Computed values

Calculations on a (100)-oriented surface of orthorhombic sodium iodate (Pnma) (film 12.8 angstroms in thickness) with LDA yield an electron affinity of 3.59 eV.
Calculations on tetragonal Zr4CN (I41md) with PET-OMat-S (machine-learned potential) yield a shear modulus (Hill average) of 84.68 GPa, a Young's modulus (Hill average) of 216.2 GPa, an elastic constant C11 of 275.8 GPa, an elastic constant C12 of 95.28 GPa, an elastic constant C13 of 104.2 GPa and an elastic constant C33 of 295.8 GPa.
Calculations on a (100)-oriented surface of tetragonal SrMgZn (P4/nmm) (film 9.0 angstroms in thickness) with HSE06 (remark: doubtful: it includes the strain energy of another functional's geometry) yield a surface energy of 0.63 J/m².
Calculations on a Pb substitutional on In (PbIn) in tetragonal InGaAl2Sb4 (I-4) (substituted fraction x = 1/5) with PBEsol (remark: doubtful) yield a substitution energy of 0.95 eV.
Calculations on a (100)-oriented surface of tetragonal Ti4MoC4 (I4/m) (film 10.1 angstroms in thickness) with r2SCAN yield a surface energy of 2.64 J/m².
With PBEsol, we obtain for a (110)-oriented surface of tetragonal Hf5In3 (P4/mmm) (film 8.7 angstroms in thickness) a density of states within about 0.2 eV of the Fermi level of 1.085 states/eV per atom.
With r2SCAN, we obtain for the (100) surface of Au5Ag2Cu (I4/mmm) (10.0 Å film) (remark: doubtful) a density of states within about 0.2 eV of the Fermi level of 0.278 states/eV per atom.
With WC, we obtain for ScSeS (P21) (remark: doubtful: it includes the strain energy of another functional's geometry) a formation energy of -1.59 eV per atom.
Calculations on a (10-10)-oriented surface of hexagonal Y6GaSn2 (P-62m) (film 14.2 angstroms in thickness) with r2SCAN+SOC (remark: doubtful: it includes the strain energy of another functional's geometry) yield a surface energy of 1.04 J/m².
Calculations on a (110)-oriented surface of tetragonal Y4RuCu3 (P4/mmm) (film 4.8 angstroms in thickness) with BEEF-vdW (remark: doubtful: it includes the strain energy of another functional's geometry) yield a surface energy of 1.13 J/m².
With r2SCAN+D3(BJ)-ATM, we obtain for a neutral Al self-interstitial (Al_i) in orthorhombic In2Ga3Al2Sb7 (Imm2) (supercell size: 28 atoms, reference: pure elements) (remark: doubtful) a formation energy of 2.41 eV.
Calculations on a (110)-oriented surface of tetragonal Co3PdNi2 (P4/mmm) (film 7.1 angstroms in thickness) with r2SCAN yield a mean distance to the nearest neighbour of 2.443 Å, a distance between the film's outermost nuclei of 5.889 Å and a shortest distance between two atoms of 2.388 Å.